Simulation summary

Crystal	System	Functional	Remark	Result
α-cristobalite SiO2(101) at a hydroxyl coverage of 4.9 nm⁻² (one OH per silanol Si)	reaction O-WCl5* + NH3 → O-WCl4(NH2)* + HCl (co-reactant's ligand exchange; following O-H* + WCl6 → O-WCl5* + HCl; the grafted W is bonded to one O of the surface), in-plane supercell area of 1.63 nm²	transition-state theory on rev-vdW-DF2//r2SCAN+rVV10	r2SCAN+rVV10 missed its lab check on barriers	log10 of the rate constant of crossing the barrier in s⁻¹ (from the adsorbed state, 300 °C) 2.8; log10 of the rate constant of crossing the barrier in s⁻¹ (from the adsorbed state, 400 °C) 4.2
β-Si3N4(0001) with 6.0 NH2 and 6.0 NH per nm²	etch step (*N)2(*NH)Si(NH2) + HF(g) + H2O(g) → (*N)2(*NH)SiF + H2O(g) + NH3(g) (HF replacing NH2, with H2O as the proton's relay), 1.50 nm² cell	transition-state theory on rev-vdW-DF2//r2SCAN+rVV10	r2SCAN+rVV10 missed its lab check on barriers; a lower path may exist	log10 of the rate constant of crossing the barrier in s⁻¹ (from the adsorbed state, 25 °C) -8.8; log10 of the rate constant of crossing the barrier in s⁻¹ (from the adsorbed state, 250 °C) 0.7; log10 of the rate constant of crossing the barrier in s⁻¹ (from the adsorbed state, 600 °C) 5.9